DFT results

According to harmonic transition-state theory on optB88-vdW//rev-vdW-DF2, the surface reaction CH₃CHO_ads → CH₃CO_ads + H_ads on single-crystal Ru(0001) (remark: the same calculation in rev-vdW-DF2 missed its lab check on barriers) has a log10 of the forward rate constant in s⁻¹ (200 °C) of 12.8, a log10 of the forward rate constant in s⁻¹ (300 °C) of 12.9, a log10 of the forward rate constant in s⁻¹ (400 °C) of 13.0, a log10 of the backward rate constant in s⁻¹ (300 °C, per site at unit coverages) of 6.4 and a log10 of the reaction probability per collision from the gas (300 °C) of 0.0. According to harmonic transition-state theory on rev-vdW-DF2, decomposition of adsorbed CH₃OH to adsorbed CH₃ and adsorbed OH on Mo(110) with 7.1 preadsorbed F atoms per nm² (lateral cell area: 1.12 nm²) (remark: this method missed its lab check on clean surfaces' barriers; the barrier may be too high, as the path starts above the reactants' lowest state; the layer rearranges into a higher form than its reference, and a lower one may exist) has a log10 of the forward rate constant in s⁻¹ (200 °C) of 1.1, a log10 of the forward rate constant in s⁻¹ (300 °C) of 3.5, a log10 of the forward rate constant in s⁻¹ (400 °C) of 5.1 and a log10 of the reaction probability per collision from the gas (300 °C, if the layer doesn't block it) of -6.4.